DFT results

Calculations on a-ZrO2 with an AlV overlayer with r2SCAN meta-GGA (remark: a learned potential made the glass; this method failed a lab check: effective work function on HfO₂) yield an effective work function of 3.827 eV. With r2SCAN meta-GGA, we obtain for a-Al2O3 with a crystalline Ti3HfN4 overlayer, with 2 interfacial O atoms per nm² (remark: a learned potential made the glass; this method failed its lab check) an effective work function of 3.992 eV. With r2SCAN meta-GGA, we obtain for a-HfO2 with a Co3Hf overlayer (remark: a learned potential made the glass; this method failed a lab check: effective work function on HfO₂) an effective work function of 3.815 eV. With r2SCAN meta-GGA, we obtain for a-ZrO2 with a NbNi overlayer (remark: a learned potential made the glass; this method failed a lab check: effective work function on HfO₂) an effective work function of 4.012 eV. Calculations on BaCa on amorphous HfO2 with r2SCAN meta-GGA (remark: a learned potential made the glass; this method failed a lab check: effective work function on HfO₂) yield an effective work function of 3.241 eV. With r2SCAN meta-GGA, we obtain for a-ZrO2 with a crystalline Mo3AlC4 overlayer, with 2 interfacial O atoms per nm² (remark: a learned potential made the glass; this method failed its lab check) an effective work function of 4.006 eV. With r2SCAN meta-GGA, we obtain for a-Al2O3 with a FeZn overlayer (remark: a learned potential made the glass; this method failed a lab check: effective work function on HfO₂) an effective work function of 3.804 eV. Calculations on a-Al2O3 with a crystalline CrMo overlayer, with 4.5 interfacial O atoms per nm² with r2SCAN meta-GGA (remark: a learned potential made the glass; this method failed its lab check) yield an effective work function of 4.318 eV. With r2SCAN meta-GGA, we obtain for a-HfO2 with an Os3Y overlayer (remark: a learned potential made the glass; this method failed a lab check: effective work function on HfO₂) an effective work function of 3.605 eV. Calculations on a-Al2O3 with a Co3Ti overlayer with r2SCAN meta-GGA (remark: a learned potential made the glass; this method failed a lab check: effective work function on HfO₂) yield an effective work function of 4.199 eV. With r2SCAN meta-GGA, we obtain for a-HfSiO4 with a Ta3Ni overlayer (remark: a learned potential made the glass; this method failed a lab check: effective work function on HfO₂) an effective work function of 4.271 eV. With r2SCAN meta-GGA, we obtain for a-HfO2 with an Y3Ga overlayer (remark: a learned potential made the glass; this method failed a lab check: effective work function on HfO₂) an effective work function of 3.217 eV. With r2SCAN meta-GGA, we obtain for a-ZrO2 with a Nb3Mo overlayer (remark: a learned potential made the glass; this method failed a lab check: effective work function on HfO₂) an effective work function of 3.941 eV. With r2SCAN meta-GGA, we obtain for a-Al2O3 with a crystalline Nb overlayer, with 7 interfacial O atoms per nm² (remark: a learned potential made the glass; this method failed its lab check) an effective work function of 4.355 eV. Calculations on Mg on amorphous HfO2 with r2SCAN meta-GGA (remark: a learned potential made the glass; this method failed a lab check: effective work function on HfO₂) yield an effective work function of 3.227 eV. With r2SCAN meta-GGA, we obtain for largely disordered Tl3Mg on amorphous Al2O3 with 2 O/nm² between them (remark: a learned potential made the glass; this method failed its lab check) an effective work function of 4.247 eV.